Q: What does RPBE on rescaled r2SCAN geometries give for a free-standing (10-10) nanofilm (thickness 3.11 nm) of rhenium in P63/mmc, hexagonal (26-atomic-layer slab, Re termination on both sides, each cut 0.80 Å above the adjacent layer, 300 K, current ∥ [1-210]) (remark: not checked against measurements)?
A: The ballistic electrical conductance per unit transverse length is 38.3 G₀/nm, the specific ballistic conductance Gb/A is 0.948 ×10¹⁵ S/m², the area-normalized ballistic conductance relative to bulk is 0.861 and the conductivity relative to bulk at the same constant relaxation time is 0.703.

Task: estimate the HSE06-D3(BJ)//r2SCAN+rVV10 result for the ligand transfer O* + MoF6 → O-MoF5* + F*, which hands F to a top Ti atom (originally bonded to 5 O) on bare anatase TiO2(101) (1.55 nm² cell) (remark: not checked against measurements).
Answer: adsorption energy of the unreacted molecule (negative = exothermic) -0.60 eV and reaction energy from the separated reactants to the product -2.27 eV

Q: What does optB86b-vdW on r2SCAN geometries give for Be(Si) in trimolybdenum silicide in Pm-3n, cubic (chemical potentials bounded by the elemental phases or spontaneous vacancy formation, competing compounds not considered) (remark: not checked against measurements)?
A: The solution energy of Be under Mo-rich conditions, relative to bulk Be is -0.34 eV and the solution energy of Be under Si-rich conditions, relative to bulk Be is 0.88 eV.

Task: estimate the HISS result for an O vacancy with added 2 F near the interface of orthorhombic Hf0.5Zr0.5O2(100) on amorphous Al2O3 (0.7 Å into the amorphous Al2O3 from interface 1) (remark: one site in one model; involves a charge at which the stack's own anions bond to each other; the same calculation in HSE06 missed its lab check).
Answer: trap energy above the o-Hf0.5Zr0.5O2 valence band maximum, +2/0 transition 2.00 eV

Q: What does HSE06 on r2SCAN geometries give for a Zn atom (bonded to 5 O; 3.54 Å from the defect) at interstitial H (charge +1; as a hydroxyl; nearest metals Ga at 2.3 Å, Zn at 2.3 Å, Ga at 2.4 Å, Ga at 2.5 Å and In at 2.8 Å) in amorphous In-Ga-Zn oxide (In:Ga:Zn = 1:4:1) (remark: such values missed their lab check; a learned potential made the glass)?
A: The ⁶⁷Zn C_Q is -23.8 MHz.

Task: estimate the r2SCAN+rVV10 on r2SCAN geometries result for one impact of a neutral 25 eV Ar atom on Cl/SiO2(101) (α-cristobalite, Cl coverage 4.9 nm⁻²) (incident along the surface normal, on a trajectory passing 1.52 Å from the Cl atom 1.5 Å above the top and 1.48 Å from the Si atom 0.5 Å below the top, substrate at 0 K) (remark: not checked against measurements; one trajectory, not a mean).
Answer: ΔE_lasting = E(relaxed slab with Ar) + E(whatever left it, at rest) − E(untouched slab) − E(free Ar) 1.58 eV

Q: What does DFT (r2SCAN) give for a nearest-neighbor B(Si)–C(Si) pair in 4H-silicon carbide (4H polytype, charge 0, C1 symmetry, atom: the defect's C, with 4 C as neighbours) (remark: further local modes may be missing)?
A: The Einstein wavenumber ν̃_E in the stiffest direction with the remaining atoms held fixed is 772 cm-1, the Einstein wavenumber along the intermediate principal axis (all other atoms fixed) is 688 cm-1 and the lowest vibrational wavenumber from the single-atom partial Hessian (all other atoms frozen) is 627 cm-1.

Q: What does r2SCAN+rVV10 on r2SCAN geometries give for one excess Ag atom in hydrogenated a-SiCN at 21 at.% H (defect charge +1, EF at mid-gap, mean over cells (lowest-energy site in each)) (remark: not checked against measurements; the glass is a bond-switching model; the guest binds to a flaw of the glass in some cells; the glass settled further in some cells)?
A: The insertion energy relative to bulk Ag is 1.54 eV and the E_sol (ref. free Ag atom) is -1.63 eV.

Task: estimate the hybrid DFT (HSE06) result for interstitial C near the interface of SiO2 on 4H-SiC(1-100) (1.0 Å into the amorphous SiO2 from interface 2, bonded to 1 C + 3 Si at charge +2, bonded to 1 C + 2 Si at charge -2) (remark: one site in one model; a metastable level; includes a wider rearrangement of the stack; the defect moves or rebonds away from this site; not converged with the cell's size; this method missed its lab check; includes rebonding).
Answer: E_opt(+1 → 0) above EV of 4H-SiC 2.58 eV, Franck-Condon relaxation energy in charge state 0 after the vertical transition from +1 2.57 eV and ΔQ = (Σ mi ΔR_i²)^½ between charge states +1 and 0 14.3 amu^½ Å

Task: estimate the LC-ωPBE-D3(BJ)/SMD//B3LYP-D4 result for Hf–O bond cleavage in HfF3-OHf(OH)3 (a cluster model of HfO2) by H2O2 in aqueous solution with the reagent's O–O bond left intact (3 additional explicit water molecules, 1 M etchant, pathway in which the metal first binds the incoming group) (remark: this method missed its lab check; the metal has fewer neighbors than in many solids, so may react far more easily than its film; the metal may hold too few waters; ωB97M-V's barriers on metals are below measured ones; forms with a further bridge, which can be much lower, were left out).
Answer: ΔG‡(25 °C, largest rise from reactants or any earlier minimum) 63.3 kJ/mol and lg(k/s⁻¹) per bond from Eyring theory at 25 °C and c(etchant) = 1 mol/L 1.7

Task: estimate the DD-r2SCAN result for Au on Ga's site in CuAu-I ordered InGaAs2 in P-4m2 (net spin 0 μB at charge 0 and 1 μB at charge -1) (remark: the spin is unsure; such values missed their lab check).
Answer: classical (Franck-Condon) emission energy for radiative electron capture at charge 0 0.24 eV, E_abs for electron photoemission to the conduction band from q = -1 (vertical) 0.39 eV, Eem^vert (h⁺ capture, initial q = -1) 0.26 eV and vertical optical ionization energy, hole to the valence band, initial charge state 0 0.41 eV

Task: estimate the DFT (PBEsol) result for the band of the antisymmetric N-C stretch of CH3 bonded to N (mixed with the rock of CH3 bonded to N; one mode per cell) at the reacting site before the step NMe2* → NMe* + CH3* (earlier: NMe2 is adsorbed alone) on bare ruthenium (0001) substrate (supercell cross-section 1.0 nm²) (remark: such values missed their lab check in r2SCAN+rVV10).
Answer: vibrational frequency in the harmonic approximation 1127 cm-1

Task: estimate the r2SCAN+rVV10 result for an unsupported 8-cation-layer (011) slab cleaved from ferroelectric o-ZrO2 (Pca21) (polar direction c, 3 O → 2 N exchanges at a density of 1 per 38 Å² on each side) (remark: not checked against measurements; includes the effect of the field from its faces' net charge; the bare film is only metastable).
Answer: reaction energy ΔE of the bare slab with NH3, giving off H2O, per 3 O removed and 2 N incorporated (ΔE < 0 favourable) 4.214 eV

Task: estimate the r2SCAN-D4//ωB97X-D3(BJ) result for the exchange reaction TaF5(g) + SiCl(CH3)3(g) → TaClF4(g) + SiF(CH3)3(g) (remark: not checked against measurements).
Answer: heat of reaction ΔH at 298 K -9.7 kJ/mol

Task: estimate the transition-state theory with Eckart tunneling on ωB97M-V//ωB97X-D3(BJ) result for the gas-phase conversion of SiH2INH2 to SiH2(NH2)2 via protonolysis by NH3 with release of HI (remark: this method missed its lab check on rates; a lower saddle may exist).
Answer: log10 of the high-pressure-limit rate constant (cm³ molecule⁻¹ s⁻¹) at 100 °C -19.2, log10 of the high-pressure-limit rate constant (cm³ molecule⁻¹ s⁻¹) at 200 °C -18.1, log10 of the high-pressure-limit rate constant (cm³ molecule⁻¹ s⁻¹) at 300 °C -17.3 and log10 of the high-pressure-limit rate constant (cm³ molecule⁻¹ s⁻¹) at 400 °C -16.7

Task: estimate the HISS result for a dangling O bond (O bonded to only one Si) near the amorphous SiO2/single-layer MoS2 interface (at a depth of 1.1 Å in amorphous SiO2 from interface 1) (remark: one site in one model; a metastable level in HSE06; includes a wider rearrangement of the stack; the defect moves or rebonds away from this site; the same calculation in HSE06 missed its lab check).
Answer: Fermi level at the +1/0 charge-state crossover, relative to the monolayer MoS2 VBM 0.50 eV